At the r2SCAN+rVV10 level, a surface Ti atom (bonded to H and 7 Si, and to Si of the adsorbate; level with the adsorbate-free surface's top heavy atom) beside intact adsorbed SiH2(NHtBu)2 on TiSi2(001) (Strukturbericht C54, clean surface) (adsorbed at a surface density of 0.64 × 10¹⁴ per cm²) (remark: the thin slab distorts; the surface is metastable, as it has a lower form; at best metastable, as a reacted form is lower) shows a bond distance R(Ti–H) of 1.91 Å, a min. Ti-Si bond distance of 2.57 Å, a Ti-Si bond length (max) of 2.94 Å and a Ti–Si bond length to the adsorbate of 3.06 Å.